According to rev-vdW-DF2, TaMo3SeS5Te2 (space group Cm) (remark: doubtful: it includes the strain energy of another functional's geometry) has an energy relative to the composition-weighted average of TaMo3Se6Te2 and TaMo3S6Te2 in their Cm forms of -8.899 meV/atom.

At the DFT-r2SCAN level, TaMo3Se4S2Te2 (space group Cm) (remark: doubtful: it includes the strain energy of another functional's geometry) shows an energy relative to the composition-weighted average of TaMo3Se6Te2 and TaMo3S6Te2 in their Cm forms of -0.733 meV/atom.